Compound & Space group & Functional & Result & experiment \\
\hline
MnSi$_6$TaW & I4mm & DFT-r2SCAN & mass density 8.20 g cm⁻³; energy above the lowest-energy combination of other phases 57 meV per atom; cohesion energy 5.52 eV/atom; electronic density of states at the Fermi level N(E$_F$) 0.24 per eV per atom & - \\
Ge$_3$Ni$_{12}$Se$_2$ & I-4m2 & r2SCAN+rVV10 & mass density 8.66 g cm⁻³; energy above the lowest-energy combination of other phases 44 meV per atom; cohesion energy 4.74 eV/atom; electronic density of states at the Fermi level N(E$_F$) 0.42 per eV per atom & - \\
MoO$_5$P & P4/n & DFT-r2SCAN & mass density 4.18 g cm⁻³; energy above the lowest-energy combination of other phases 12 meV per atom; cohesion energy 5.55 eV/atom & density = 4.19 g/cm³ (single crystal, X-ray density, X-ray diffraction) \\
BeCsGeLiP$_4$ & I-4 & r2SCAN+rVV10 & mass density 3.16 g cm⁻³; energy above the lowest-energy combination of other phases 72 meV per atom; cohesion energy 3.50 eV/atom & - \\
La3Al5O12 & Ia-3d & DFT-r2SCAN & mass density 5.18 g cm⁻³; energy above the lowest-energy combination of other phases 70 meV per atom; cohesion energy 6.66 eV/atom & - \\
Al$_3$CuLa$_4$O$_{12}$ & C2/c & DFT-r2SCAN & mass density 6.69 g cm⁻³; energy above the lowest-energy combination of other phases 20 meV per atom; cohesion energy 6.48 eV/atom & - \\
BaSrC3 & Cm & r2SCAN+rVV10 & mass density 4.61 g cm⁻³; energy above the lowest-energy combination of other phases 25 meV per atom; cohesion energy 5.61 eV/atom & - \\
Pb$_3$Pd$_5$ & C2/c & revTPSS & mass density 13.01 g cm⁻³; electronic density of states at the Fermi level N(E$_F$) 0.58 per eV per atom & - \\
MoO$_4$Sn & P2$_1$3 & r2SCAN+U+rVV10 & mass density 4.95 g cm⁻³; energy above the lowest-energy combination of other phases 250 meV per atom & - \\
Ba$_{14}$KLaO$_{40}$Sc$_{16}$ & Pm & DFT-r2SCAN & mass density 5.14 g cm⁻³; cohesion energy 6.35 eV/atom & - \\
NaCu2Ta4O12 & P-4m2 & DFT-r2SCAN & mass density 8.13 g cm⁻³; energy above the lowest-energy combination of other phases 31 meV per atom; cohesion energy 6.50 eV/atom; electronic density of states at the Fermi level N(E$_F$) 0.22 per eV per atom & - \\
N$_2$O$_2$Ti$_3$ & Cmmm & DFT-r2SCAN & mass density 4.67 g cm⁻³; energy above the lowest-energy combination of other phases 101 meV per atom; cohesion energy 6.62 eV/atom; electronic density of states at the Fermi level N(E$_F$) 0.44 per eV per atom & - \\